trigonal AuCdAs in P3m1 | DFT-PBEsol | elastic stiffness coefficient c$_{44}$: 12.55 GPa
hexagonal BaNi in P6$_{3}$/mmc | MACE-MPA-0 (machine-learned potential) | elastic stiffness coefficient c$_{44}$: 9.24 GPa | ν$_{H}$: 0.321 | speed of sound (longitudinal, polycrystalline): 3.002 km s⁻¹ | speed of sound (shear waves, polycrystal): 1.541 km s⁻¹ | elastic-constant Debye temperature T$_{D}$: 168.0 K
tetragonal BaMgAu$_{2}$Sn in I$\bar{4}$m2 | SevenNet-0 (machine-learned potential) | elastic stiffness coefficient c$_{44}$: 16.04 GPa | ν$_{H}$: 0.383 | speed of sound (longitudinal, polycrystalline): 2.835 km s⁻¹ | speed of sound (shear waves, polycrystal): 1.237 km s⁻¹ | elastic-constant Debye temperature T$_{D}$: 139.6 K
cubic Rh$_{2}$AgSn in Fm$\bar{3}$m | DFT-HSE06 | elastic stiffness coefficient c$_{44}$: 87.69 GPa | ν$_{H}$: 0.348 | speed of sound (longitudinal, polycrystalline): 4.843 km s⁻¹ | speed of sound (shear waves, polycrystal): 2.339 km s⁻¹ | elastic-constant Debye temperature T$_{D}$: 312.3 K
tetragonal Ni$_{2}$CuAl in P4/mmm | EAM (force field) (remark: doubtful: it relaxed to a cell whose proportions differ from the given one's by over 8%) | elastic stiffness coefficient c$_{44}$: 48.59 GPa | ν$_{H}$: 0.289 | speed of sound (longitudinal, polycrystalline): 3.935 km s⁻¹ | speed of sound (shear waves, polycrystal): 2.144 km s⁻¹ | elastic-constant Debye temperature T$_{D}$: 307.1 K
Pb2SbBr in R-3m | DFT-PBEsol | elastic stiffness coefficient c$_{44}$: 27.15 GPa | ν$_{H}$: 0.285 | speed of sound (longitudinal, polycrystalline): 2.810 km s⁻¹ | speed of sound (shear waves, polycrystal): 1.541 km s⁻¹ | elastic-constant Debye temperature T$_{D}$: 160.6 K
Sr2Ga3Al5 in P-4m2 | PET-MAD-S 1.6 (machine-learned potential) | elastic stiffness coefficient c$_{44}$: 34.48 GPa | ν$_{H}$: 0.260 | speed of sound (longitudinal, polycrystalline): 4.880 km s⁻¹ | speed of sound (shear waves, polycrystal): 2.781 km s⁻¹ | elastic-constant Debye temperature T$_{D}$: 330.8 K
rhombohedral Hg$_{2}$Zn$_{2}$S$_{3}$Se in R3m | PET-OMAD-S (machine-learned potential) | elastic stiffness coefficient c$_{44}$: 18.71 GPa | ν$_{H}$: 0.347 | speed of sound (longitudinal, polycrystalline): 3.760 km s⁻¹ | speed of sound (shear waves, polycrystal): 1.819 km s⁻¹ | elastic-constant Debye temperature T$_{D}$: 214.2 K